Computed values

With r2SCAN+rVV10, we obtain for fcc yttrium(II) hydride a ΔE$_{f}$ of -0.82 eV/atom. Measurements on it find a formation enthalpy of -54 kcal/mol (298.15 K).